First-principles data

Task: estimate the r²SCAN result for LaTiNbGe2 (I-4m2).
Answer: shear modulus 54.5 GPa, Young's modulus 139 GPa, Poisson ratio 0.28, density 6.79 g/cm³, hydrostatic bulk modulus 105 GPa and universal anisotropy index 1.5